Simulation summary

At the harmonic transition-state theory on RPBE//rev-vdW-DF2 level, *CHCC decomposition to *CH + *C2 over the Si-terminated (111) facet of CoSi2 already covered by 8.1 O adatoms per nm² (lateral cell area: 1.12 nm²) (remark: the surface itself rearranges; the layer rearranges into a lower form than its reference; an adsorbed state may be short-lived; the layer has a lower arrangement that the search missed; the barrier may be too high, as the path starts above the reactants' lowest state; counts from the reactant's rearranged layer; the top may be too high, as its layer is in a higher form than the reactant's; the search may have missed a lower arrangement of the layer; may include a further rebuilding of the surface) shows a log10 of the forward rate constant in s⁻¹ at 200 °C of -5.3, a log10 of the forward rate constant in s⁻¹ at 300 °C of -2.1, a log10 of the forward rate constant in s⁻¹ at 400 °C of 0.1 and a log10 of the reverse rate constant in s⁻¹ at 300 °C, per site at unit coverages of 8.3.
At the r²SCAN level, S at the fcc Ir Σ9 (114)[1-10] symmetric tilt GB (Ir-site substitution, d = 1.2 Å from the GB plane, GB area per solute 1.25 nm²) (remark: this method missed its lab check) shows a segregation energy ΔE_seg from a bulk Ir substitutional site (negative if bound) of -1.30 eV.
At the HSE06 on r2SCAN geometries level, an In atom (bonded to 6 O at 2.04 to 2.57 Å) in a-In–Ga–Zn–O with cation ratio In:Ga:Zn = 5:1:6 (melt-quench model no. 4, without defects) (remark: such values missed their lab check, which had only other elements; a learned potential made the glass) shows a C_Q (e²qQ/h) of ¹¹⁵In of -390 MHz.
According to RPBE on r2SCAN geometries, yttrium on a ruthenium site at an I2-type (0001) stacking fault in Ru (P63/mmc) (remark: not checked against measurements; the reference site may not be converged) has a segregation energy at the site closest to the fault plane (negative = bound) of -0.934 eV.